DFT results

| Formula | Space group | Method | Volume [Å³/atom] |
|---|---|---|---|
| AcBiK2Te4 | P2/m | DFT (PBEsol) | 38.2 |